First-principles data

two-layer pseudowollastonite (calcium metasilicate); r²SCAN+rVV10; net magnetization 0.0 μB/atom
YS$_{2}$ (yttrium disulfide) (P2$_{1}$/c); DFT-r2SCAN; net magnetization 0.0 μB/atom